Computed values

- Zr3Al3C5 (space group P6_3/mmc), +3% uniaxial deformation along [0001]: SevenNet-l3i5 (machine-learned potential) energy relative to the unstrained structure 8.873 meV atom⁻¹, σ (uniaxial, tension positive) 7.616 GPa
- SrAl2HfO6 (space group R32), using the BaAl2HfO6 cell parameters: DFT-PBE mean NN distance 2.012 angstrom, avg. NN distance at the Sr site (12 neighbors) 2.741 angstrom
- ZrTi3V2N6 (space group Pmm2): PET-MAD-S 1.6 (machine-learned potential) (remark: without LO-TO splitting) highest-frequency Γ mode without LO–TO splitting 617 1/cm
- TiNbAl6 (space group P4/mmm): PET-MAD-S 1.6 (machine-learned potential) K0 110 GPa
- SnCdO2 (space group P4mm), on the lattice of SnZnO2: DFT-PBEsol calculated smallest valence-to-conduction band gap at the same k-point 0.874 eV
- WMo3S4Te4 (space group Pm), +1% (001) biaxial strain: r2SCAN+D3(BJ) longest W–neighbour distance in the first coordination sphere 2.847 angstrom, out-of-plane strain normal to (001) -1.104 %
- MnZrO3 (space group R3c): SevenNet-0 (machine-learned potential) elastic constant C44 59.44 GPa, Poisson's ratio (Hill) 0.325, longitudinal sound velocity vl (polycrystalline) 6.548 km/s, speed of sound (shear waves, polycrystal) 3.338 km/s, Debye temperature derived from elastic moduli 477.3 K
- W2CoNiSi2 (space group R-3m): SevenNet-l3i5 (machine-learned potential) volume 14.6 Å3/atom
- ScInN2 (space group R-3m): DFT-PBEsol elastic constant C13 102.2 GPa, elastic constant C33 358.8 GPa, elastic constant C44 85.83 GPa, Poisson's ratio (Hill) 0.263, longitudinal sound velocity vl (polycrystalline) 7.228 km/s, speed of sound (shear waves, polycrystal) 4.098 km/s
- Cd3CTe (space group Pmmm): DFT (LDA) (remark: doubtful: it includes the strain energy of another functional's geometry) formation enthalpy 0.64 eV per atom
- SnGe3Se4 (space group Pm), +0.75% uniaxial strain along [010]: DFT (LDA) energy relative to the unstrained structure 0.241 meV atom⁻¹, σ (uniaxial, tension positive) 0.509 GPa
- FeAs2 (space group Pnnm): GW (G0W0 from PBE) calculated smallest valence-to-conduction band gap at the same k-point 0.669 eV